{"formula": "SrCaAgSn", "sg": "F-43m", "xc": "r2SCAN", "400–700 nm absorption cross section per volume of a sphere in water in the small-particle limit [μm²/μm³]": 20, "700–1350 nm absorption cross section per volume of a sphere in water in the small-particle limit [μm²/μm³]": 7.4}